When Ba2CaO3 in P-3m1 is calculated with SevenNet-0+D3(BJ) (machine-learned potential), the energy of formation is -2.74 eV per atom.